Calculated properties

Cl-modified Mo(110) (7.2 Cl nm⁻² added to the bare surface), recoil ejection of MoCl from the surface, kick along the outward normal to the group MoCl as a whole with ligands that it shared with its neighbours, which has 10 Mo-Mo, 1 Mo-Cl and 2 Cl-Mo bonds to the surface and whose Mo lies 1.90 Å below the highest atom, 0.84 nm² cell at 0 K, one trajectory after a recoil of 10.42 eV by r2SCAN molecular dynamics → greatest force pulling the MoCl back 5.34 eV/Å, rise of the MoCl at the greatest force 0.91 Å, angle of its flight from the normal (as the MoCl comes clear) 48 degrees, kinetic energy of its lateral motion (as the MoCl comes clear) 0.32 eV, kinetic energy of its rotation and vibration (as the MoCl comes clear) 0.44 eV, kinetic energy of the slab (as the MoCl comes clear) 1.42 eV